When RhPtAl (I4mm) is calculated with r2SCAN meta-GGA, the states at the Fermi level per eV per atom of its element (Rh 4d) is 0.67, the states at the Fermi level per eV per atom of its element (Pt 5d) is 0.35 and the states at the Fermi level per eV per atom of its element (Al 3p) is 0.14. When AuSb₂As (R-3m) is calculated with r2SCAN meta-GGA, the states at the Fermi level per eV per atom of its element (Au 5d) is 0.10, the states at the Fermi level per eV per atom of its element (Sb 5s) is 0.038, the states at the Fermi level per eV per atom of its element (Sb 5p) is 0.53, the states at the Fermi level per eV per atom of its element (As 4s) is 0.054 and the states at the Fermi level per eV per atom of its element (As 4p) is 0.28. We ran r2SCAN meta-GGA on Ti₅C₄N (R-3m) and found that its states at the Fermi level per eV per atom of its element (Ti 3d) is 0.27, its states at the Fermi level per eV per atom of its element (C 2p) is 0.13 and its states at the Fermi level per eV per atom of its element (N 2p) is 0.077. When La₄IrTe₂Se (P2/m) is calculated with r2SCAN+rVV10, the states at the Fermi level per eV per atom of its element (La 5d) is 1.03, the states at the Fermi level per eV per atom of its element (La 4f) is 0.099, the states at the Fermi level per eV per atom of its element (Ir 5d) is 0.19, the states at the Fermi level per eV per atom of its element (Te 5s) is 0.010, the states at the Fermi level per eV per atom of its element (Te 5p) is 0.10 and the states at the Fermi level per eV per atom of its element (Se 4p) is 0.062. We ran r2SCAN meta-GGA on PdGe₄ (Ccce) and found that its states at the Fermi level per eV per atom of its element (Pd 4d) is 0.16, its states at the Fermi level per eV per atom of its element (Ge 4s) is 0.051 and its states at the Fermi level per eV per atom of its element (Ge 4p) is 0.25. When Zr₁₂Co₆In (Im-3) is calculated with r2SCAN meta-GGA, the states at the Fermi level per eV per atom of its element (Zr 4d) is 1.16, the states at the Fermi level per eV per atom of its element (Co 3d) is 0.59, the states at the Fermi level per eV per atom of its element (In 5s) is 0.040 and the states at the Fermi level per eV per atom of its element (In 5p) is 0.62. We ran r2SCAN meta-GGA on ScHfAu6 (Pmm2) and found that its states at the Fermi level per eV per atom of its element (Sc 3d) is 0.53, its states at the Fermi level per eV per atom of its element (Hf 5d) is 0.78 and its states at the Fermi level per eV per atom of its element (Au 5d) is 0.063. When Nb₃V₈Sn (P3m1) is calculated with r2SCAN meta-GGA, the states at the Fermi level per eV per atom of its element (Nb 4d) is 0.56, the states at the Fermi level per eV per atom of its element (V 3d) is 0.88, the states at the Fermi level per eV per atom of its element (Sn 5s) is 0.013 and the states at the Fermi level per eV per atom of its element (Sn 5p) is 0.14.